{"compound": "trigonal MgBe₂P₂", "space_group": "P3̄m1", "method": "r2SCAN", "rms displacement at 298 K (Mg, c) [Å]": 0.095, "rms displacement at 298 K (Mg, perpendicular to c) [Å]": 0.099, "rms displacement at 298 K (Be, c) [Å]": 0.097, "rms displacement at 298 K (Be, perpendicular to c) [Å]": 0.089, "rms displacement at 298 K (P, c) [Å]": 0.075, "rms displacement at 298 K (P, perpendicular to c) [Å]": 0.073}
{"compound": "orthorhombic ErSCl", "space_group": "Pmmn", "method": "r2SCAN+rVV10", "rms displacement at 298 K (Er, a) [Å]": 0.088, "rms displacement at 298 K (Er, b) [Å]": 0.085, "rms displacement at 298 K (Er, c) [Å]": 0.125, "rms displacement at 298 K (S, a) [Å]": 0.100, "rms displacement at 298 K (S, b) [Å]": 0.077, "rms displacement at 298 K (S, c) [Å]": 0.120}
{"compound": "tetragonal CuZnRhF₆", "space_group": "P4₂nm", "method": "r2SCAN", "rms displacement at 298 K (F, c) [Å]": 0.105, "rms displacement at 298 K (F, perpendicular to c) [Å]": 0.123}
{"compound": "trigonal GaSiPS", "space_group": "P3m1", "method": "r2SCAN+rVV10", "rms displacement at 298 K (S, c) [Å]": 0.120, "rms displacement at 298 K (S, perpendicular to c) [Å]": 0.089}
{"compound": "monoclinic BeAs₂", "space_group": "P2₁/c", "method": "r2SCAN", "rms displacement at 298 K (Be, a) [Å]": 0.091, "rms displacement at 298 K (Be, b) [Å]": 0.091, "rms displacement at 298 K (Be, c) [Å]": 0.089, "rms displacement at 298 K (As, a) [Å]": 0.078, "rms displacement at 298 K (As, b) [Å]": 0.077, "rms displacement at 298 K (As, c) [Å]": 0.077}
{"compound": "monoclinic SrBiCuOSe₂", "space_group": "P2₁/m", "method": "r2SCAN", "rms displacement at 298 K (Se, a) [Å]": 0.101, "rms displacement at 298 K (Se, b) [Å]": 0.097, "rms displacement at 298 K (Se, c) [Å]": 0.112}
{"compound": "monoclinic Na₂Zn(PO₄)(OH)", "space_group": "P2₁/c", "method": "r2SCAN", "rms displacement at 298 K (O, a) [Å]": 0.120, "rms displacement at 298 K (O, b) [Å]": 0.119, "rms displacement at 298 K (O, c) [Å]": 0.119}
{"compound": "orthorhombic InO(OH)", "space_group": "Pmn2₁", "method": "r2SCAN", "rms displacement at 298 K (In, a) [Å]": 0.062, "rms displacement at 298 K (In, b) [Å]": 0.071, "rms displacement at 298 K (In, c) [Å]": 0.066, "rms displacement at 298 K (O, a) [Å]": 0.078, "rms displacement at 298 K (O, b) [Å]": 0.077, "rms displacement at 298 K (O, c) [Å]": 0.077}
{"compound": "tetragonal BiGaRuO₆", "space_group": "P4₂nm", "method": "r2SCAN", "rms displacement at 298 K (O, c) [Å]": 0.066, "rms displacement at 298 K (O, perpendicular to c) [Å]": 0.082}
{"compound": "tetragonal Hg₃BeTe₄", "space_group": "I4̄2m", "method": "r2SCAN+rVV10", "rms displacement at 298 K (Hg, c) [Å]": 0.181, "rms displacement at 298 K (Hg, perpendicular to c) [Å]": 0.181, "rms displacement at 298 K (Be, c) [Å]": 0.126, "rms displacement at 298 K (Be, perpendicular to c) [Å]": 0.129, "rms displacement at 298 K (Te, c) [Å]": 0.130, "rms displacement at 298 K (Te, perpendicular to c) [Å]": 0.130}
{"compound": "tetragonal Rb₄SiTe₄", "space_group": "P4₂/nmc", "method": "r2SCAN+rVV10", "rms displacement at 298 K (Rb, c) [Å]": 0.190, "rms displacement at 298 K (Rb, perpendicular to c) [Å]": 0.179, "rms displacement at 298 K (Si, c) [Å]": 0.146, "rms displacement at 298 K (Si, perpendicular to c) [Å]": 0.137, "rms displacement at 298 K (Te, c) [Å]": 0.176, "rms displacement at 298 K (Te, perpendicular to c) [Å]": 0.162}
{"compound": "SrV10O15", "space_group": "Cmce", "method": "r2SCAN+U", "rms displacement at 298 K (Sr, a) [Å]": 0.180, "rms displacement at 298 K (Sr, b) [Å]": 0.178, "rms displacement at 298 K (Sr, c) [Å]": 0.168, "rms displacement at 298 K (V, a) [Å]": 0.060, "rms displacement at 298 K (V, b) [Å]": 0.060, "rms displacement at 298 K (V, c) [Å]": 0.059}